DFT results

Calculations on interstitial Al (Al$_{\mathrm{i}}$) diffusion in B1 magnesium monoxide (path: the lowest for long-range travel, charge +1) with DFT-r2SCAN (remark: not checked against measurements) yield a ΔP$_{min}$, lowest principal value of the transition-state elastic dipole tensor less the orientational average of the ground-state one (P > 0 for expansion) of -7.2 eV, an intermediate principal value of the saddle-point elastic dipole tensor relative to the orientation-averaged ground state (positive = expansive) of 0.8 eV and a highest principal value of the activation elastic dipole tensor (saddle point minus orientation-averaged ground state, positive for expansion) of 16.6 eV.
Calculations on interstitial Ag (Ag$_{\mathrm{i}}$) diffusion in sinoite (disilicon dinitride oxide) (path: the lowest for long-range travel along one line, charge 0) with DFT-PBEsol (remark: the supercell may bias an open shell's anisotropy; not checked against measurements) yield a ΔP$_{min}$, lowest principal value of the transition-state elastic dipole tensor less the orientational average of the ground-state one (P > 0 for expansion) of -2.6 eV, an intermediate principal value of the saddle-point elastic dipole tensor relative to the orientation-averaged ground state (positive = expansive) of 1.3 eV and a highest principal value of the activation elastic dipole tensor (saddle point minus orientation-averaged ground state, positive for expansion) of 3.7 eV.
With DFT-r2SCAN, we obtain for Pd migration by the interstitial mechanism in alpha-quartz GeO2 (space group P3121) (path: the lowest for long-range travel along one line, charge 0) (remark: a rival form or path lies close; not checked against measurements) a ΔP$_{min}$, lowest principal value of the transition-state elastic dipole tensor less the orientational average of the ground-state one (P > 0 for expansion) of -5.0 eV, an intermediate principal value of the saddle-point elastic dipole tensor relative to the orientation-averaged ground state (positive = expansive) of 2.2 eV and a highest principal value of the activation elastic dipole tensor (saddle point minus orientation-averaged ground state, positive for expansion) of 3.2 eV.
Calculations on Sc migration by the vacancy mechanism in zinc-blende InP (space group F-43m) (path: the lowest for long-range travel, on In's site, paired with a vacancy of In, charge -3) with DFT-r2SCAN (remark: a rival form or path lies close; this method missed its lab check) yield a ΔP$_{min}$, lowest principal value of the transition-state elastic dipole tensor less the orientational average of the ground-state one (P > 0 for expansion) of -4.3 eV, an intermediate principal value of the saddle-point elastic dipole tensor relative to the orientation-averaged ground state (positive = expansive) of 0.3 eV and a highest principal value of the activation elastic dipole tensor (saddle point minus orientation-averaged ground state, positive for expansion) of 3.8 eV.